DFT results

DFT (r2SCAN) predicts that hydrogen at an interstitial site (H_i) in BaGdPt2 [Pmn2_1, #31] has a volume that one added H atom takes up of 4.6 Å³ and a change of the cell's net moment with one H atom added of -14.66 μB.

DFT (r2SCAN) gives hydrogen at an interstitial site (H_i) in huntite-type gadolinium aluminum borate a volume that one added H atom takes up of 2.2 Å³ and a change of the cell's net moment with one H atom added of -1 μB.